Calculated properties

Within r²SCAN+rVV10, PbSnTe₂ (space group R3̄m) is found to have a formation energy of -0.38 eV/atom.
The (101̄0) surface of Cs₂PtHg (space group P3̄m1) was studied in r2SCAN, where its surface energy per unit area equals 0.18 J/m².
Within r2SCAN, Zn₂PtO₄ (space group Imma) is found to have a mean atomic volume of 11.2 A^3/atom.
Within r2SCAN, the (201) surface of VMn4B3 (space group I4/mcm) is found to have a work function φ of 4.28 eV.
Within r²SCAN+rVV10, BiSi₂Se₆ (space group P2₁/c) is found to have a mean atomic volume of 28.7 A^3/atom.
Within r2SCAN, BaCo₂NbN₃ (space group I4/mmm) (remark: the magnetic order is undecided) is found to have a net magnetic moment μ of 0.49 μ_B/atom.
Within r2SCAN, Ca₂LaYMg₂Ta₂O₁₂ (space group P1) is found to have a bulk modulus B of 156 GPa.
Li₈Mn₃Ti₄O₁₅ (space group Cm) was studied in r²SCAN+U, where its energy lowering from the trial's own spin structure to the most stable one found, whether collinear or non-collinear equals 34.4 meV per magnetic atom, its noncollinear stabilization energy with the crystal structure held fixed equals 34.8 meV per magnetic atom, its angle between moments on the nearest non-collinearly aligned neighbours equals 121 degrees, its energy gain of noncollinear order over the lowest collinear state equals 24.6 meV per magnetic atom, its energy gain of noncoplanar order over the lowest coplanar or collinear state equals 0.0 meV per magnetic atom and its stabilisation of the most favourable collinear or non-collinear magnetic structure with respect to FM equals 295 meV per magnetic atom.
Within r²SCAN+U, Ho2Cr2O7 (space group I41/a) is found to have a bulk modulus B of 216 GPa.
Within PBEsol+DMFT at 600 K, paramagnetic, Ti₆V₆N₁₁ (space group C2/m) (double counting: following, bands: pbesol, kelvin: 600) is found to have an Eg (DMFT, paramagnetic) of 0.0 eV.
TiSnWO₇ (space group P1̄) was studied in r2SCAN, where its volumetric mass density equals 6.65 g/cm3, its energy above the convex hull of competing phases equals 22 meV/atom and its cohesion energy equals 6.04 eV/atom.
Within r2SCAN, AuAlWO₆ (space group P2/c) is found to have a computed minimum vertical gap between the valence and conduction bands of 2.09 eV.